Heusler Ni2VGa, r2SCAN structure by r2SCAN+SOC (remark: the lattice has imaginary phonons at 295 K in one or more functionals) => product ρλ of resistivity and mean free path (constant mean free path) 11.2 ×10⁻¹⁶ Ω m²